First-principles data

Within DFT-HSE06, the Si–Sc complex (Si_Hf–Sc_Hf) in monoclinic HfO₂ (P2₁/c, monoclinic) (remark: the host may rearrange around Sc_Hf(+1)) is found to have a binding energy of the complex ((Sc_Hf-Si_Hf)²⁺ from Sc_Hf¹⁺ + Si_Hf¹⁺, energy cost of separating the pair) of 0.42 eV.